Computed values

| formula | space group | system | method | result |
|---|---|---|---|---|
| inverse Heusler Fe2NiGa | - | Ga_Fe^{×} (next to 4 Fe and 4 Ni), 32-atom supercell, elemental reference states | PBEsol | formation enthalpy -0.43 eV |
| Hf4VS8Se2 | #8 | two-dimensional crystal, thickness 1 layer | rVV10 | net spin moment 0.07 Bohr magnetons per atom |
| AgSbTe2 | C2/m | (010) surface, 6.5 Å film | PBEsol | surface energy σ 0.48 J/m^2 |
| Ca2Au9Sn | #12 | Pd_Au (6-fold site), 1 out of 27 | PBEsol | N(E) within ~0.4 eV of E_F 0.367 states/eV per atom |